r2SCAN run on Cu (Fm-3m, #225), vacancy-assisted Os migration, on the Cu sublattice, in a pair with one Cu vacancy finished: Q_B(Os, TS) from Bader charge analysis = -0.29 e, local magnetic moment on Os in the transition state = 0 Bohr magnetons, transition-state relaxation volume = -0.2 Å^3, nearest osmium-copper distance at the transition state = 2.41 Å
r2SCAN run on amorphous In-Ga-Zn-O (In:Ga:Zn = 1:4:1), Ga atom (bonded to 5 O; to 4 O without the defect; 2.53 Å from the defect) at interstitial H (charge -1; as a hydroxyl; nearest metals Zn at 2.4 Å, Ga at 2.5 Å, Zn at 2.6 Å, Ga at 2.6 Å and In at 3.1 Å) (remark: not checked against measurements; a learned potential made the glass; metals trap two of the electrons, and in HSE06 such forms are almost never as stable as charge +1; includes a lasting rearrangement of the glass; without the cell's charged background, about 0.2 eV higher per unit of positive charge; with the core hole its sign may differ) finished: initial-state Ga 1s core-level shift (CLS) from the mean Ga binding energy in the defect-free film = -0.03 eV, initial-state chemical shift of the Ga 1s XPS binding energy from the same atom's defect-free value = -0.19 eV
r2SCAN run on Ge-substituted Pca2₁ Hf₀.₇₅Zr₀.₂₅O₂, 3.12% of cation sites, fully relaxed, single Hf₂₃Zr₈GeO₆₄ SQS (remark: not checked against measurements) finished: orientationally averaged ε_∞ = 4.77
ωB97M-V/SMD//B3LYP-D4 with no outer waters run on [Ge(C₆H₅O₃)(OH)₄]⁻ dissolved in water, octahedral, singlet, ligand bound by 1 carbonyl O and 1 phenolic O; ligand, in any protonation state: maltolate finished: IAO-derived charge on the germanium atom = 1.65 e, intrinsic atomic orbital charge on the maltolate ligand = -0.42 e, mean IAO partial charge on the OH ligands = -0.56 e, IAO charge on the most positive H = 0.385 e